DFT results

ordered GeS0.25Se0.75 (Pm), -0.8% biaxial strain in the (001) plane
functional: HSE06@PBE
calculated minimum direct energy gap: 1.452 eV

Sn2PbSi (tin lead silicide) (R3m)
functional: MACE-MPA-0 (machine-learned potential)
elastic stiffness c44: 8.04 GPa
ν_H: 0.369
longitudinal wave speed c_L in a polycrystal: 3.003 km/s
shear sound speed (polycrystalline): 1.369 km/s
elastic Debye temperature θ_D: 143.6 K

ordered Hf0.5Zr0.5S2, sheet, +1.6% uniaxial strain along a shortest lattice vector
functional: LDA
electron affinity (EA): 5.50 eV

SiPbN2F2 (Cmmm)
functional: LDA
remark: doubtful; without LO-TO splitting
maximum zone-center phonon frequency (no LO-TO splitting): 720 cm^-1

HfTi2TaN4 (hafnium titanium tantalum nitride) (P3m1), +3.6% shear strain between [0001] and [1-100]
functional: PBEsol
electronic DOS in a window of about ±0.4 eV centered on the Fermi energy: 0.372 states/eV per atom

MoCSi (I4mm), +3% biaxial strain in the (001) plane, other dimensions held
functional: PBEsol
electronic DOS in a window of about ±0.2 eV centered on the Fermi energy: 0.464 states/eV per atom
average electron speed at the Fermi level: 4.059 10⁵ m/s
energy relative to the unstrained structure: 23.59 meV per atom
mean in-plane normal stress in the tension-positive convention: 10.24 GPa

WMo3S2Te6 (Imm2)
functional: PBE
remark: doubtful
m_h* (harmonic average over directions): 0.875 m0

SnZnO2 (tin zinc oxide) (P4mm)
functional: LDA
electron band mass: 0.47 m0